First-principles data

When *HCHO → *CH2 + *O on CO*-precovered Ru(0001), 9.8 CO* nm⁻² (supercell area of 1.02 nm²) is calculated with harmonic transition-state theory on r2SCAN+rVV10//rev-vdW-DF2 (remark: the same calculation in rev-vdW-DF2 missed its lab check on clean surfaces' barriers; any barrier to entering the layer is left out), the log10 of the reactive sticking probability at 300 °C, assuming no blocking by the layer is -2.1. When the reaction IrH(PF3)4* → IrH(PF3)3* + PF3* on Ir(111) precovered with 5.0 O per nm² (1.61 nm² cell) is calculated with harmonic transition-state theory on optB88-vdW//rev-vdW-DF2 (remark: the same calculation in rev-vdW-DF2 missed its lab check on clean surfaces' barriers; any barrier to entering the layer is left out; the saddle is mainly another motion than the bond's breaking; may be too fast, as any rise to the separated fragments isn't counted), the log10 of the reactive sticking probability at 300 °C, assuming no blocking by the layer is -6.4. When the reaction Rh(C2H4)2(Cp)* → Rh(cyclo[CCHCHCHCH])(C2H4)2* + H* on Rh(211) precovered with 1.7 (Cp) per nm² (supercell area of 1.78 nm²) is calculated with harmonic transition-state theory on rev-vdW-DF2 (remark: this method missed its lab check on clean surfaces' barriers; the layer rearranges into a higher form than its reference, and a lower one may exist; the search may have missed a lower arrangement of the layer; may be too fast, as any rise to the separated fragments isn't counted), the log10 of the reactive sticking probability at 300 °C, assuming no blocking by the layer is 0.0.